At the PBEsol level, the (001) surface of Zr6NO2 in Pnnm (9.7 Å film) shows an E_surf of 1.91 J/m^2.
At the vdW-DF3-opt1 level, the (1 1 1) face of cubic Hf2Rh6C in Fm-3m, cubic (18.3 Å thick) (remark: doubtful: it includes the strain energy of another functional's geometry) shows an E_surf of 2.63 J/m^2.
At the MACE-MPA-0 (machine-learned potential) level, the (1 1 0) face of tetragonal Ca4AuZn in P4/mmm, tetragonal (10.3 Å thick) shows an E_surf of 0.51 J/m^2.
According to r²SCAN, the (100) surface of BaPtIn3 in P4/nmm (7.2 Å film) has an E_surf of 0.74 J/m^2.
According to r2SCAN+D3(BJ)-ATM, the (1 1 0) face of cubic MgZrPd2 in Fm-3m, cubic (6.9 Å thick) has an E_surf of 1.59 J/m^2.
At the PBEsol level, the (0 0 1) face of tetragonal VMoRu in P4/nmm, tetragonal (9.2 Å thick) shows an E_surf of 2.29 J/m^2.
At the r²SCAN level, the (1 1 0) face of tetragonal NbRh5In4 in P4/mmm, tetragonal (8.6 Å thick) shows an E_surf of 1.46 J/m^2.
According to PBEsol+SOC, the (1 1 0) face of cubic CrMnRuSb in F-43m, cubic (4.3 Å thick) (remark: doubtful: the cells may be in different spin or electronic states, so their differences needn't come from the stated change) has an E_surf of 1.88 J/m^2.
At the MS0 level, the (11-20) face of hexagonal RhAl3 in P6_3/mmc, hexagonal (6.4 Å thick) (remark: doubtful: it includes the strain energy of another functional's geometry) shows an E_surf of 1.41 J/m^2.
At the SCAN+rVV10 level, the (1 1 0) face of monoclinic CsAgS3 in C2/c, monoclinic (10.3 Å thick) (remark: doubtful: it includes the strain energy of another functional's geometry) shows an E_surf of 0.28 J/m^2.
According to HSE06, the (100) surface of BaAu2 in I41/amd (8.9 Å film) (remark: doubtful: it includes the strain energy of another functional's geometry) has an E_surf of 0.64 J/m^2.
According to r²SCAN, the (0 1 0) face of monoclinic YNb2O6 in C2/m, monoclinic (5.7 Å thick) has an E_surf of 1.03 J/m^2.
According to r²SCAN, the (11-20) face of trigonal CdZn2Se3 in P3m1, trigonal (6.1 Å thick) has an E_surf of 0.39 J/m^2.
At the PET-OMat-S (machine-learned potential) level, the (10-10) face of hexagonal Hf3Ti3Ge2Si in P-62m, hexagonal (18.1 Å thick) shows an E_surf of 2.01 J/m^2.
At the PBEsol level, the (0 1 0) face of monoclinic Cs2WO2F4 in C2/m, monoclinic (12.3 Å thick) shows an E_surf of 0.18 J/m^2.
According to r²SCAN, the (1 0 0) face of orthorhombic CaMgGe in Pnma, orthorhombic (11.1 Å thick) has an E_surf of 0.89 J/m^2.